1. bare Cu(111) surface, reaction HfCp(NMe2)3 → C11H22HfN3* + H* (by C-H scission; HfCp(NMe2)3 = (cyclopentadienyl)tris(dimethylamido)hafnium) at a full inhibitor layer of trichloro(propyl)silane (bound by Si(nPr)Cl3 → SiC3H7Cl2* + Cl*; 2.0 per nm²), surface cell area 1.48 nm²: r²SCAN+rVV10 (remark: the inhibitors move aside, over an unknown barrier) Bader partial charge on the reacting Cu atom in the transition-state structure 0.07 e, Bader partial charge on the reacting C atom in the transition-state structure 0.61 e, Bader partial charge on the reacting H atom in the transition-state structure -0.23 e